Simulation summary

r2SCAN gives the recoil ejection of Cu from the surface of clean Cu(111) (kick along the outward normal to the Cu atom, which has 9 Cu-Cu bonds to the surface and is outermost, 0.66 nm² cell at 0 K) a mean length of its Cu-Cu bonds to the surface (before the kick) of 2.52 Å, a Bader effective charge of the struck copper atom before momentum transfer of -0.02 e and an avg. Bader charge (bonded Cu neighbors, pre-kick) of -0.01 e.

ωB97X-D3(BJ) gives the TS of the silylation AlH(CH$_{3}$)$_{2}$(g) + SiH$_{4}$(g) → Al(SiH$_{3}$)(CH$_{3}$)$_{2}$(g) + H$_{2}$(g) (singlet pathway) a modulus of the imaginary frequency ω‡ of 1210 cm^-1, an aluminum–hydrogen interatomic distance for the additional bond joining the reactants of 1.69 Å, a Mayer bond index of the additional Al–H bond joining the two reactants of 0.30 and a total Hirshfeld charge of the reactant 1 fragment of 0.02 e.

HSE06 on r²SCAN geometries predicts that a Zn atom (bonded to 4 O; 3.35 Å from the defect) at an O vacancy holding one H (charge +1; as H on metal; the missing O was bonded to 3 Ga; nearest metals Ga at 1.7 Å, Ga at 1.9 Å, Ga at 2.0 Å, Zn at 3.5 Å and Zn at 3.5 Å) in non-crystalline In–Ga–Zn oxide with [In]:[Ga]:[Zn] = 1:3:2 (remark: such values missed their lab check; a learned potential made the glass) has a ⁶⁷Zn C_Q of 18.7 MHz.

r2SCAN gives slip by [100] on (001) in AuAl2 (Fm-3m) (between atomic planes 1.50 Å apart) a slip vector magnitude of 6.012 Å.

r²SCAN+rVV10//rev-vdW-DF2 gives the reaction Ni(acac)2* + H* → Ni(acac)* + Hacac* on Al/Ni-terminated NiAl(110) (Hacac: acetylacetone (enol), acac: acetylacetonate) (remark: this method puts whole depositions too far uphill) an energy change of the surface reaction, each species adsorbed on its own of 0.53 eV.

transition-state theory on HSE06-D3(BJ)//r²SCAN+rVV10 predicts that the reaction O-H* + MoOF4 → O-MoOF3* + HF on amorphous TiO$_{2}$ with 4.1×10¹⁴ OH/cm² (10 Pa gas pressure, 1.46 nm² cell) (remark: r2SCAN+rVV10 missed its lab check on sticking probabilities; one patch of a glass that a learned potential made) has a log10 of the net rate per site in s⁻¹ at 150 °C, for this reaction in the absence of competing ones of 4.3, a log10 of the net rate per site in s⁻¹ at 250 °C, for this reaction in the absence of competing ones of 4.2, a log10 of the net rate per site in s⁻¹ at 350 °C, for this reaction in the absence of competing ones of 4.1 and a log10 of the net rate per site in s⁻¹ at 450 °C, for this reaction in the absence of competing ones of 3.8.

ωB97M-V//ωB97X-D3(BJ) predicts that the gas-phase dissociative ionization e⁻ + InMe(SMe) → InMe⁺ + SMe + 2 e⁻ (remark: not checked against measurements) has a thermochemical threshold at 0 K of 8.95 eV.

PBEsol predicts that wurtzite-type GaN with lanthanum substituted on 8.33% of the cation sites ((0001) film, 0% biaxial strain, one Ga$_{44}$La$_{4}$N$_{48}$ SQS) (remark: not checked against measurements) has a cell parameter a of 3.253 Å and a cell parameter c of 5.254 Å.

ωB97M-V//ωB97X-D3(BJ) predicts that the gas-phase dissociation AlMe(NCO) → Al(NCO) + CH3 (remark: not checked against measurements) has a BDE at 0 K of 1.39 eV.

r2SCAN gives an H atom (neighbours In at 1.98 Å (which has 4 O), In at 2.01 Å (5 O), In at 2.34 Å (5 O); nearest O at 2.52 and 2.62 Å; H at 2.29 Å) at an O vacancy holding two H (charge 0; as two H on metals; the missing O was bonded to 3 In; nearest metals In at 2.0 Å, In at 2.1 Å, In at 2.3 Å, In at 2.8 Å and In at 3.3 Å) in amorphous In-Zn oxide (In:Zn = 5:1) (remark: such values missed their lab check, which had only other elements; a learned potential made the glass; the sign means little, as η is near 1) a ²H C_Q of -0.026 MHz and a quadrupolar asymmetry parameter η$_{Q}$ of 0.94.

HSE06+rVV10 on r²SCAN+rVV10 geometries predicts that 1T-SnS$_{2}$ monolayer, free-standing, with one top-side S point vacancy and one Ni atom (remark: not checked against measurements) has a crossing barrier from the upper face to the lower face, with the landed adatom as initial state of 1.17 eV, a ΔE‡ for upward passage through the sheet, relative to the landing site on the lower face of 1.53 eV and an energy barrier for passing through the monolayer from its lowest-energy site of 1.96 eV.

scalar-relativistic r²SCAN gives an isolated pair of neutral H and Sr atoms (lowest electronic state found, spin-unrestricted) a 2M_S at R = 0.35 Å of 1, a 2M_S at R = 0.4 Å of 1, a 2M_S at R = 0.45 Å of 1, a 2M_S at R = 0.5 Å of 1, a 2M_S at R = 0.6 Å of 1 and a 2M_S at R = 0.7 Å of 1.

ωB97M-V/SMD//B3LYP-D4 gives the intermediate in the aqueous cleavage of the Si-O bond of Si(OSiH3)F2-OSiH3 (a cluster model of SiO2) by HF with acetic acid (3 further explicit waters, etchant at 1 mol/L, its parts already together, associative path; at this point: adduct) a Si–O(leaving group) Wiberg bond index of 0.67, an IAO net charge q(Si) of the central atom of 1.99 e and an IAO charge on the leaving O of -1.00 e.

PBE0-D3(BJ)//ωB97X-D3(BJ) predicts that the gas-phase dissociative electron attachment e⁻ + HfF2Cl2 → HfFCl2⁻ + F (remark: not checked against measurements) has a thermochemical threshold at 0 K of 5.53 eV.

r²SCAN+rVV10 predicts that one NO molecule in hydrogenated amorphous silicon (a-Si:H) containing 10% hydrogen (H$_{12}$Si$_{108}$ supercell) (solute at rest in its lowest-energy site in one amorphous cell, centred 2.51 Å from the nearest atom of the solute-free host, minimum solute–host separation r(N–H) = 2.36 Å) (remark: a learned potential made the glass; the search can miss sites where the gas takes an electron or reacts; for the intact gas, which may also react with the glass) has an ω$_{harm}$ of the guest (highest mode, fixed host) of 1910 cm^-1, a 2nd highest harmonic vibrational wavenumber of the guest in the rigid glass of 150 cm^-1, a 3rd highest harmonic frequency from the guest-only partial Hessian of 110 cm^-1, an ω$_{harm}$ of the guest (4th highest mode, fixed host) of 100 cm^-1, an ω$_{harm}$ of the guest (5th highest mode, fixed host) of 70 cm^-1 and an ω$_{harm}$ of the guest (6th highest mode, fixed host) of 60 cm^-1.

rev-vdW-DF2//r²SCAN+rVV10 gives the reaction Ru(chd)(CO)3 → Ru(chd)(CO)2* + CO (Ru(chd)(CO)3 = tricarbonyl(1,3-cyclohexadiene)ruthenium) at a full inhibitor layer of trimethoxy(propyl)silane (bound by Si(nPr)(OMe)3 + H* → SiC5H13O2* + CH4O; 2.8 per nm²), less one molecule per cell, on amorphous SiO$_{2}$ with 4.1×10¹⁴ OH/cm² (A = 1.45 nm² per cell) (remark: not checked against measurements; an unconfirmed saddle; one patch of a glass that a learned potential made; the slab has a lower form) a transition-state energy relative to the separated reactants of 1.00 eV, an E$_{TS}$ − E$_{IS}$, with the adsorbed state as initial state (IS) of 1.66 eV and an inhibitor-induced shift in transition-state energy (inhibited minus uninhibited surface, each at its best site) of 0.01 eV.

r²SCAN+rVV10 predicts that the reaction CH3* + H* → CH4(g) (recombinative desorption) at two top atoms that surface each other across a trough (Ga-CH3 and N-H) on otherwise adsorbate-free GaN(10$\bar{1}$0) surface (A = 1.32 nm² per surface cell) (remark: not checked against measurements) has an overall reaction energy, products separated of 1.11 eV, a reaction energy with products still adsorbed of 0.84 eV and a product desorption energy of 0.27 eV.

optB88-vdW//rev-vdW-DF2 gives the reaction RuO(MeCp)* → Ru(MeCp)* + O* on Ru(0001) (remark: the same calculation in rev-vdW-DF2 missed its lab check) an activation barrier relative to the adsorbed reactant of 0.15 eV.

rev-vdW-DF2 gives an adlayer of IrCp on Ir(111) (in-plane cell area 1.61 nm²) (remark: not checked against measurements) an average formation energy per adsorbate with respect to solid Ir, CH$_{4}$ gas and H$_{2}$ gas, 0.6 adsorbates/nm² of 4.85 eV, an average formation energy per adsorbate with respect to solid Ir, CH$_{4}$ gas and H$_{2}$ gas, 1.2 adsorbates/nm² of 4.95 eV, an average formation energy per adsorbate with respect to solid Ir, CH$_{4}$ gas and H$_{2}$ gas, 1.9 adsorbates/nm² of 5.03 eV, an average formation energy per adsorbate with respect to solid Ir, CH$_{4}$ gas and H$_{2}$ gas, 2.5 adsorbates/nm² of 5.10 eV, an average formation energy per adsorbate with respect to solid Ir, CH$_{4}$ gas and H$_{2}$ gas, 3.1 adsorbates/nm² of 5.14 eV and an average formation energy per adsorbate with respect to solid Ir, CH$_{4}$ gas and H$_{2}$ gas, 3.7 adsorbates/nm² of 5.28 eV.

r2SCAN gives the O$_{S}$–F$_{S}$ complex in 2H-MoS$_{2}$ (P6$_{3}$/mmc, no. 194) (2H structure, lattice parameters fixed at measured values, net charge +1) (remark: such values missed their lab check, which had only other elements) a ΔE$_{B}$(Mo 3d) relative to the perfect crystal (initial state, mean of 3 atoms 1.8 Å from the defect centre) of 1.02 eV, a ΔE$_{B}$(S 2p) relative to the perfect crystal (initial state, mean of 6 atoms 3.4 Å from the defect centre) of 0.51 eV and a ΔE$_{B}$(S 2p) relative to the perfect crystal (initial state, mean of 6 atoms 3.6 Å from the defect centre) of 0.52 eV.

HSE06 predicts that LaCu2Sn2 (P4/nmm) (r2SCAN structure) has a ρ₀λ product along a (constant mean free path approximation) of 15.5 ×10⁻¹⁶ Ω m², a resistivity–mean free path product for transport along c, constant-λ approximation of 28.0 ×10⁻¹⁶ Ω m² and a ρ$_{0λ}$ from the directionally averaged conductivity in the constant-mean-free-path approximation of 18.2 ×10⁻¹⁶ Ω m².

ωB97M-V/SMD//B3LYP-D4 gives the second transition state in the aqueous cleavage of the B-O bond of B(OH)2-OSi(OH)3 (a cluster model of borosilicate glass) by water (helped by ethylenediamine) (3 further explicit waters, etchant at 1 mol/L, associative path; at this point: 2 H transfers) a B–O(leaving group) Wiberg bond index of 0.80, an IAO net charge q(B) of the central atom of 0.89 e and an IAO charge on the leaving O of -0.91 e.

LAK on r²SCAN geometries gives an O atom (bonded to 4 Zn; to 3 Zn without the defect; 3.60 Å from the defect) at interstitial H (charge +1; as a hydroxyl; nearest metals Zn at 2.5 Å, Zn at 2.5 Å, In at 2.7 Å, In at 2.9 Å and Zn at 3.1 Å) in amorphous InZnO_x (In/Zn = 1/2) (remark: such values missed their lab check; a learned potential made the glass; includes a lasting rearrangement of the glass) a C_Q(¹⁷O) of -2.38 MHz.

LAK on r²SCAN geometries predicts that a Ga atom (bonded to 4 O at 1.81 to 1.87 Å) in non-crystalline In–Ga–Zn oxide with [In]:[Ga]:[Zn] = 3:1:1 (non-defective cell, melt-quench realization 2) (remark: such values missed their lab check; a learned potential made the glass) has a ⁷¹Ga quadrupole coupling C_Q (eQV_zz/h) of -20.7 MHz.